a shorted capacitor of polar (Pca21) Hf0.5Zr0.5O2 (001) between Mo(110) electrodes, 8 cation planes thick, ordered alloy, bcc Mo strained to fit the film, single domain, polarization counted from cubic fluorite, with In in place of all the outermost cations and 1/2 O removed for each outermost cation at its top interface, at the top electrode by PBEsol with a finer k-mesh on r2SCAN+rVV10 geometries (remark: the same calculation in r2SCAN+rVV10 missed its lab check; an interface reacted; includes any change in the interface's bonding) => change in the electron barrier on polarization switching (pointing away from the electrode minus toward it) 0.88 eV